Task: estimate the PBEsol+D3 result for orthorhombic KRbCl2F2 in Cmcm, orthorhombic.
Answer: mean electron effective mass 1.49 electron masses